compound & symmetry & functional & volume [Å³/atom] \\
\hline
tetragonal MnPt$_4$Al$_3$ & No. 139 & DFT-r2SCAN & 14.5 \\